DFT results

According to r2SCAN, the (001) surface of Ge [P21] has a surface energy of 0.84 J/m². In the lab, Ge (Fd-3m) shows a surface energy of 1.06 J/m² ({111} implied).